DFT results

Calculations on sulfur at the selenium position (S_Se) (next to 2 Sn and 1 V) in a sheet of SnVSe₄ (12.5% S) with GGA-PBEsol yield a near-Fermi-level density of states (DOS, window half-width ≈ 0.4 eV) of 0.440 states/eV per atom, a spin polarization near EF of 2.25 %, a total spin magnetic moment of the cell of 0.758 μB and a largest local spin magnetic moment μ_spin of 0.421 μB.
With GGA-PBEsol, we obtain for Au₃Ba₄ [No. 166] a lowest zone-centre optic mode frequency (negative when imaginary) of 37.71 cm-1.
With HSE, we obtain for a (010)-oriented surface of VO₂ [No. 2] (5.0 Å film) a net magnetization of 0.3 μ_B/atom.
With GGA-PBEsol, we obtain for a (101̄0)-oriented surface of Mn₆Ge₂P [No. 189] (16.4 Å film) a calculated band-gap energy of 0.0 eV.
With Stillinger-Weber (force field), we obtain for Hg₃STe₂ [No. 44] (remark: without LO-TO splitting) a highest Γ-point phonon frequency of 329 cm-1.
Calculations on a (001)-oriented surface of VTi₄N₄ [No. 87] (8.4 Å film) with vdW-DF-C09 yield a work function of 2.9 eV.
With GGA-PBEsol, we obtain for a (110)-oriented surface of VN [No. 109] (7.5 Å film) an electron affinity (EA) of 3.1 eV.
Calculations on neutral magnesium on the gold site (Mg_Au) in AuMgKSe₂ [No. 13] (30-atom cell) with r²SCAN yield an average outward relaxation of the first-neighbor shell around the defect of -0.238 Å and a maximum host-atom displacement Δr_max of 1.020 Å.
With GGA-PBEsol, we obtain for Cs₂PoCl₂Br₄ [No. 139] a Voigt–Reuss–Hill shear modulus of 5.98 GPa, a Young's modulus (Voigt–Reuss–Hill average) of 15.14 GPa, an elastic constant C11 of 20.22 GPa, an elastic constant C12 of 5.51 GPa and an elastic constant C13 of 7.22 GPa.
With GGA-PBEsol, we obtain for a (001)-oriented surface of TaTiSb [No. 139] (21.4 Å film) a work function of 3.6 eV.
With GGA-PBEsol, we obtain for half-Heusler IrTaGe an elastic constant C44 of 101.2 GPa, a νH of 0.332, an isotropic aggregate VP of 4.820 km s⁻¹, an isotropic aggregate VS of 2.415 km s⁻¹ and a θD from the mean sound velocity of 309.7 K.
Calculations on Pt₈V [No. 139] with GGA-PBEsol yield a calculated band-gap energy of 0.0 eV.
Calculations on Ti₅ZrN [No. 8] with GGA-PBEsol yield an E_f of -0.6 eV atom⁻¹.
Calculations on the (001) surface of Ru3Rh2CoAl6 [Immm] (12.5 Å film) with HSE (remark: doubtful: it includes the strain energy of another functional's geometry) yield an E_surf of 2.4 J/m².
With optB88-vdW, we obtain for WGe2 [P6222] an E_f of 0.2 eV atom⁻¹.
With HSE, we obtain for SnIn₅Ag₃ [No. 8] a near-Fermi-level density of states (DOS, window half-width ≈ 0.4 eV) of 0.347 states/eV per atom.
With HSE, we obtain for a neutral O vacancy (site 2 of 4) in YTiSi2O7 [C2] (33-atom cell) (remark: doubtful) a calculated largest eigenvalue gap in the neighborhood of the Fermi level of 2.946 eV.
With WC, we obtain for a neutral silicon vacancy (V_Si) in ZnNi₃Si₂ [No. 191] (36-atom cell, from the pure elements) (remark: doubtful: it includes the strain energy of another functional's geometry) a defect formation energy of 3.1 eV.
Calculations on InZnHf₄N₂ [No. 187] with r²SCAN yield a unit cell dimension a of 3.236 Å and a c of 14.21 Å.
Calculations on Sr substituting for Ca in titanite-type CaGe2O5 [C2/c] (1 in 4) with HISS yield a calculated largest eigenvalue gap in the neighborhood of the Fermi level of 5.856 eV and a calculated highest occupied to lowest unoccupied eigenvalue gap of 5.856 eV.
With r2SCAN+SOC, we obtain for phosphorus at the sulfur position (P_S) in PdAsS [No. 198] (1 in 8) (remark: doubtful: it includes the strain energy of another functional's geometry) a ΔE_sub of 0.3 eV.
With r²SCAN, we obtain for a neutral palladium vacancy (V_Pd) (9-fold site) in Pd₃SrSi [No. 129] (40-atom cell) a maximum host-atom displacement Δr_max of 0.274 Å.
With AM05, we obtain for boron at the aluminum position (B_Al) (site 3 of 5) in ordered In₀.₁₂₅Ga₀.₂₅Al₀.₆₂₅P [No. 6] (1 in 10) a calculated largest eigenvalue gap in the neighborhood of the Fermi level of 1.234 eV and a calculated highest occupied to lowest unoccupied eigenvalue gap of 1.234 eV.
With HSE, we obtain for Au₂CuBa₄ [No. 12] a calculated band-gap energy of 0.0 eV.